| Compound | Space group | Method | Remark | Electron effective mass [mₑ] |
|---|---|---|---|---|
| ZrNa2F6 | P-31m | MS-B86bl | doubtful | 7.75 |